DFT results

crystal, space group, method, formation energy [eV per atom]
monoclinic U₂CeLi₃Se₆, C2/m, r2SCAN meta-GGA, -1.69
tetragonal InPt₂Np₂, P4/mbm, r2SCAN meta-GGA, -0.97
KLi2Cu3As2, R-3m, r2SCAN meta-GGA, -0.42
triclinic C₁₆H₁₂N₂O₃, P-1, r²SCAN+rVV10, -0.16
hexagonal SnAl₅Sr₃Ba₂, P-6m2, r2SCAN meta-GGA, -0.41
orthorhombic Zn₃Ba₃Si₂, Cmcm, r2SCAN meta-GGA, -0.35
Fr2TlScCl6, Fm-3m, r²SCAN+rVV10, -2.23
monoclinic Ir₂NiCr₂, C2/m, r2SCAN meta-GGA, -0.09
rhombohedral Ga₄Rh₂NiY, R-3m, r2SCAN meta-GGA, -0.66
tetragonal Ca₄BaGe₃, P4/mmm, r2SCAN meta-GGA, -0.65
monoclinic Ce₆C₂NCl₃, C2/m, r2SCAN meta-GGA, -1.44
monoclinic InHgCuTe₃, Cm, r²SCAN+rVV10, -0.27
rhombohedral Pd₂FrS₃, R-3m, r²SCAN+rVV10, -0.73
rhombohedral InAu₅, R32, r2SCAN meta-GGA, -0.10
SmNi2Si2, I4/mmm, r2SCAN meta-GGA, -0.86
orthorhombic Rh₃Ni₃V₂, Pmmm, r2SCAN meta-GGA, -0.30
rhombohedral CrMn₃LiO₈, R3m, r²SCAN+U, -2.02
orthorhombic TiNpLiS₄, Imma, r2SCAN meta-GGA, -1.73
triclinic GaTlCl₅, P-1, r²SCAN+rVV10, -1.23
tetragonal CoCu₂K₃F₉, P4/mmm, r²SCAN+U, -2.49
monoclinic PuMgRbTe₃, P2₁/m, r²SCAN+rVV10, -1.29
tetragonal ZnPd₄La₂Ge₃, P-4m2, r2SCAN meta-GGA, -0.86
tetragonal Sn₄Ga₃AuBa₂, P-4m2, r2SCAN meta-GGA, -0.48
hexagonal Sc₄C₂BiSb, P-6m2, r2SCAN meta-GGA, -0.83
tetragonal Ir₂CoFeTa₂Mg₂, P-4m2, r2SCAN meta-GGA, -0.38
monoclinic Pm₂PrLi₃Te₆, C2/m, r²SCAN+rVV10, -1.53
Sr2PtSbN, P4/mmm, r²SCAN+rVV10, -0.92
trigonal Mo₄V₃Ti₂, P-3m1, r2SCAN meta-GGA, -0.08
monoclinic CrCe₂Rb₃S₆, C2/m, r²SCAN+rVV10, -1.76
monoclinic NiCu₂O₂, C2/c, r2SCAN meta-GGA, -0.62
tetragonal In₂LaCa, P4/mmm, r2SCAN meta-GGA, -0.61
HgH, Fddd, r²SCAN+rVV10, 0.09